Computed values

compound	system	method	remark	initial-state ΔBE(In 1s) vs. the In mean in the defect-free film [eV]	defect-induced initial-state shift in the In 1s binding energy of the same atom [eV]
amorphous oxide with a metal composition of In:Ga:Zn = 2:1:1	In atom (bonded to 6 O; 3.75 Å from the defect) at interstitial H (charge -1; as a hydroxyl; nearest metals Ga at 2.4 Å, In at 2.7 Å, In at 2.9 Å, Zn at 2.9 Å and In at 3.1 Å)	r2SCAN	not checked against measurements; a learned potential made the glass; the structure isn't a minimum in HSE06; it may ionize in a larger cell; metals trap two of the electrons, and in HSE06 such forms are almost never as stable as charge +1; includes a lasting rearrangement of the glass; without the cell's charged background, about 0.2 eV higher per unit of positive charge; with the core hole its sign may differ	-0.34	-0.39
amorphous In-Ga mixed oxide with a molar In-to-Ga ratio of 2:1	In atom (bonded to 6 O; 3.52 Å from the defect) at interstitial H (charge -1; as H on metal; nearest metals In at 1.8 Å, In at 2.2 Å, Ga at 2.3 Å, In at 2.6 Å and Ga at 3.5 Å)	r2SCAN	not checked against measurements; a learned potential made the glass; usually not the lowest form at this charge; without the cell's charged background, about 0.2 eV higher per unit of positive charge; with the core hole its sign may differ	-0.33	-0.09
amorphous In2O3	In atom (bonded to 6 O; to 5 O without the defect; 3.29 Å from the defect) at interstitial H (charge -1; as a hydroxyl; nearest metals In at 2.6 Å, In at 2.7 Å, In at 2.7 Å, In at 2.8 Å and In at 2.9 Å)	r2SCAN	not checked against measurements; a learned potential made the glass; it may ionize in a larger cell; metals trap two of the electrons, and in HSE06 such forms are almost never as stable as charge +1; without the cell's charged background, about 0.2 eV higher per unit of positive charge; with the core hole its sign may differ	-0.16	-0.21
amorphous oxide with a metal composition of In:Ga:Zn = 5:1:3	In atom (with a share of the trapped electrons; neighbours O at 2.11, 2.23, 2.27 and 2.43 Å; nearest metal In at 2.82 Å; 4.17 Å from the defect) at interstitial H (charge -1; as a hydroxyl; nearest metals In at 2.4 Å, In at 2.6 Å, In at 2.6 Å, Ga at 2.7 Å and In at 3.0 Å)	r2SCAN	not checked against measurements; a learned potential made the glass; the structure isn't a minimum in HSE06; it may ionize in a larger cell; metals trap two of the electrons, and in HSE06 such forms are almost never as stable as charge +1; without the cell's charged background, about 0.2 eV higher per unit of positive charge; with the core hole its sign may differ	0.17	0.01
a-InGaZnO4 (low density, 5.53 g/cc)	In atom (bonded to 5 O; to 6 O without the defect; 2.55 Å from the defect) at interstitial H (charge +1; as a hydroxyl; nearest metals Zn at 2.3 Å, Zn at 2.4 Å, In at 2.5 Å, Ga at 2.7 Å and Ga at 3.4 Å)	r2SCAN	not checked against measurements; a learned potential made the glass; without the cell's charged background, about 0.2 eV higher per unit of positive charge; with the core hole its sign may differ	0.05	0.18
amorphous In-Ga-Zn oxide (In:Ga:Zn = 3:2:1)	In atom (bonded to 5 O; 3.80 Å from the defect) at interstitial H (charge +1; as a hydroxyl; nearest metals Ga at 2.4 Å, Zn at 2.5 Å, Ga at 3.1 Å, In at 3.2 Å and Zn at 3.7 Å)	r2SCAN	not checked against measurements; a learned potential made the glass; without the cell's charged background, about 0.2 eV higher per unit of positive charge; with the core hole its sign may differ	-0.24	0.15
amorphous oxide with a metal composition of In:Ga:Zn = 3:1:2	In atom (bonded to 6 O; 3.69 Å from the defect) at interstitial H (charge -1; as H on metal; nearest metals In at 1.8 Å, Zn at 1.8 Å, In at 2.8 Å, Zn at 2.8 Å and Zn at 3.0 Å)	r2SCAN	not checked against measurements; a learned potential made the glass; usually not the lowest form at this charge; includes a lasting rearrangement of the glass; without the cell's charged background, about 0.2 eV higher per unit of positive charge; with the core hole its sign may differ	0.03	-0.13
amorphous oxide with a metal composition of In:Ga:Zn = 5:1:6	In atom (bonded to 7 O; 3.91 Å from the defect) at an O vacancy holding one H (charge +1; as H on metal; the missing O was bonded to 1 In and 3 Zn; nearest metals Zn at 1.8 Å, In at 2.1 Å, Zn at 2.4 Å, Zn at 2.4 Å and In at 3.6 Å)	r2SCAN	not checked against measurements; a learned potential made the glass; without the cell's charged background, about 0.2 eV higher per unit of positive charge; with the core hole its sign may differ	0.11	0.09
amorphous In-Ga oxide (In:Ga = 3:1)	In atom (neighbours O at 2.05, 2.11, 2.12, 2.20, 2.23 and 2.27 Å; nearest metal Ga at 2.85 Å; 2.73 Å from the defect) at interstitial H (charge +1; as a hydroxyl; nearest metals In at 2.5 Å, In at 2.7 Å, In at 2.7 Å, In at 2.9 Å and In at 3.0 Å)	r2SCAN	not checked against measurements; a learned potential made the glass; includes a lasting rearrangement of the glass; without the cell's charged background, about 0.2 eV higher per unit of positive charge; with the core hole its sign may differ	-0.55	0.36
amorphous oxide with a metal composition of In:Ga:Zn = 2:1:2	In atom (bonded to 5 O; 3.41 Å from the defect) at interstitial H (charge +1; as a hydroxyl; nearest metals In at 2.5 Å, Zn at 2.7 Å, In at 2.8 Å, Ga at 2.9 Å and In at 3.1 Å)	r2SCAN	not checked against measurements; a learned potential made the glass; without the cell's charged background, about 0.2 eV higher per unit of positive charge; with the core hole its sign may differ	0.21	0.01
amorphous oxide with a metal composition of In:Ga:Zn = 4:2:3	In atom (bonded to 5 O; 3.83 Å from the defect) at interstitial H (charge -1; as H on metal; nearest metals Zn at 1.6 Å, In at 1.9 Å, In at 2.4 Å, In at 3.1 Å and In at 3.2 Å)	r2SCAN	not checked against measurements; a learned potential made the glass; usually not the lowest form at this charge; includes a lasting rearrangement of the glass; without the cell's charged background, about 0.2 eV higher per unit of positive charge; with the core hole its sign may differ	-0.06	-0.29
amorphous In-Ga-Zn oxide (In:Ga:Zn = 10:1:1)	In atom (bonded to 7 O; to 6 O without the defect; 3.34 Å from the defect) at interstitial H (charge -1; as a hydroxyl; nearest metals In at 2.6 Å, In at 2.7 Å, In at 2.7 Å, In at 2.8 Å and In at 2.9 Å)	r2SCAN	not checked against measurements; a learned potential made the glass; it may ionize in a larger cell; metals trap two of the electrons, and in HSE06 such forms are almost never as stable as charge +1; without the cell's charged background, about 0.2 eV higher per unit of positive charge; with the core hole its sign may differ	-0.07	0.07